First-principles data

Ag2 Li1 Rb1 Se2 [C2/m, no. 12]
functional: HSE06 hybrid DFT
mean distance from the Li site to its 2 nearest neighbours: 2.414 Å